Simulation summary

compound & space group & method & D_calc [g/cm3] & average distance from each atom to its closest neighbor [Å] & a-axis lattice constant [Å] & c-axis length [Å] & average distance from the Co site to its first coordination shell [Å] \\
\hline
hexagonal Co₂PBr & P6̄m2, #187 & rev-vdW-DF2 & 5.208 & 2.211 & 3.717 & 18.29 & 2.241 \\